r2SCAN+U run on V6O7F5 [P1] finished: electron mass (at 13° from [1−10]) = 2.7 m_e, electron mass (at 14° from [11−1]) = 6.8 m_e, electron mass (at 12° from [111]) = 12 m_e
r2SCAN+rVV10 run on La4Mn3Sb8 [I-42m] finished: computed band gap = 0.00 eV